Calculated properties

Calculations on the reaction 2 CH3SO3* → C2H6SO3* + SO3* at a full inhibitor layer of methanesulfonic acid (bound by MeSO3H → CH3SO3* + ½ H2; 5.4 per nm²) on clean Cu(111) surface (1.48 nm² supercell) with optB88-vdW//r²SCAN+rVV10 (remark: r2SCAN+rVV10 missed its lab check on layers' densities and losses; other bonds change too; the products may lie far above their lowest places) yield a reaction energy before product desorption of 0.86 eV.
Calculations on benzaldehyde adsorbed on β-Si3N4(0001) with 6.0 NH2 and 6.0 NH per nm² (coverage 0.67 per nm², intact) with r²SCAN+rVV10 yield a closest-contact distance between adsorbate O and surface H atoms not bonded to each other of 2.37 Å.